DFT results

Formula; Symmetry; System; Theory; Surface energy γ [J m-2]
YTiNbIr2; I-4m2; (100) surface, 8.6 Å film; PBEsol; 2.08